Calculated properties

We ran r2SCAN on rhombohedral dysprosium oxyfluoride and found that its theoretical density is 8.40 g/cm³ and its decomposition energy (negative if stable) is -34 meV/atom. In experiments on DyOF (phase not stated), the density is 8.18 g/cm³.
When SrIrIn2 (Cmcm) is calculated with rev-vdW-DF2, the theoretical density is 8.81 g/cm³, the decomposition energy (negative if stable) is -40 meV/atom and the density of states at the Fermi energy is 0.46 per eV per atom.
When ZnPt5Ta (P4/mmm, tetragonal) is calculated with r2SCAN, the theoretical density is 18.22 g/cm³, the decomposition energy (negative if stable) is 51 meV/atom, the cohesive energy (E_coh) is 6.03 eV atom⁻¹ and the density of states at the Fermi energy is 0.34 per eV per atom.
When Co2Hf (P6/mmm, hexagonal) (without spin polarization) is calculated with r²SCAN+rVV10, the theoretical density is 11.79 g/cm³, the cohesive energy (E_coh) is 5.53 eV atom⁻¹ and the density of states at the Fermi energy is 1.019 per eV per atom.
When Sc4Sb3Te (Cmmm) is calculated with r²SCAN+rVV10, the theoretical density is 5.56 g/cm³, the decomposition energy (negative if stable) is 8 meV/atom, the cohesive energy (E_coh) is 4.68 eV atom⁻¹ and the density of states at the Fermi energy is 0.29 per eV per atom.
When TiTl2Si3O9 (P63/m, hexagonal) is calculated with r²SCAN+rVV10, the theoretical density is 5.67 g/cm³ and the cohesive energy (E_coh) is 6.03 eV atom⁻¹.
We ran r²SCAN+rVV10 on Ga3Al5Sb8 (P-4) and found that its theoretical density is 4.73 g/cm³, its decomposition energy (negative if stable) is 3 meV/atom and its cohesive energy (E_coh) is 3.36 eV atom⁻¹.
We ran r2SCAN on zircon dysprosium vanadate and found that its theoretical density is 5.79 g/cm³ and its decomposition energy (negative if stable) is -203 meV/atom.
When WSn3Te3Se2 (Pc, monoclinic) is calculated with HSE06+D3, the theoretical density is 7.69 g/cm³ and the decomposition energy (negative if stable) is 59 meV/atom.
We ran r²SCAN+rVV10 on RuGa2CsO6 (Cmcm, orthorhombic) and found that its theoretical density is 4.83 g/cm³, its decomposition energy (negative if stable) is 64 meV/atom and its cohesive energy (E_coh) is 4.79 eV atom⁻¹.
When Nb12N13 (I-4m2, tetragonal) is calculated with r2SCAN, the theoretical density is 8.03 g/cm³, the decomposition energy (negative if stable) is 30 meV/atom, the cohesive energy (E_coh) is 6.86 eV atom⁻¹ and the density of states at the Fermi energy is 0.22 per eV per atom.
When Sc4NiSi8 (Pmm2) is calculated with r2SCAN, the theoretical density is 3.64 g/cm³, the decomposition energy (negative if stable) is 69 meV/atom, the cohesive energy (E_coh) is 5.05 eV atom⁻¹ and the density of states at the Fermi energy is 0.27 per eV per atom.